Computed values

Within ωB97M-V//r2SCAN+rVV10, the reaction O-H* + MoF6 → O-MoF5* + HF on a-Ta2O5 with a surface OH coverage of 4.7 per nm² (in-plane cell area 1.27 nm²) (remark: r2SCAN+rVV10 missed its lab check on barriers; a lower path may exist; a proton moves first, over the path's highest saddle; one patch of a glass that a learned potential made; the slab has a lower form) is found to have a transition-state energy of a proton's move on adsorption (relative to the separated reactants) of -0.68 eV.